DFT results

* nickel cobalt silicide NiCoSi2 (space group #123), constrained to the RuCoSi2 lattice: BLYP calculated bandgap energy 0.0 eV
* Ga5AlN5P (space group P3m1): DFT (LDA) calculated bandgap energy 0.0 eV
* sodium oxide (Na2O) (space group #224), constrained to the Ag2O lattice: DFT-PBE calculated bandgap energy 0.9 eV
* gallium indium oxide GaInO3 (space group #155), uniaxial [0001] strain of +1.5%: HSE06@PBE calculated bandgap energy 3.2 eV; vs expt.: unstrained GaInO3 (β-Ga2O3 type, C2/m): band gap = 3.3 eV (approximate)